Computed values

At the GGA-PBE level, TmPt₃B (space group I4mm, No. 107) (remark: 4f moments left out) shows a net spin moment of 0.00 μ_B/atom.

According to HSE, beta-Fe2O(PO4) (space group I41/amd) has a net spin moment of 0.00 μ_B/atom.

According to r²SCAN+U, Fe2GeO4 (space group Fd-3m) has a net spin moment of 0.00 μ_B/atom.

According to r²SCAN+D4, P₄OS₄ (space group P2₁, No. 4) has a net spin moment of 0.00 μ_B/atom.

At the r²SCAN+rVV10 level, Hf2(CN2)N2 (space group P-3m1) shows a net spin moment of 0.00 μ_B/atom.

At the r²SCANh level, CoIBr (space group I212121) shows a net spin moment of 0.00 μ_B/atom.

At the r²SCAN level, Fe₃Ni (space group P4₂/mmc, No. 131) shows a net spin moment of 2.33 μ_B/atom.

According to r²SCAN, Mn5Al8 (space group I4/mmm) has a net spin moment of 0.43 μ_B/atom.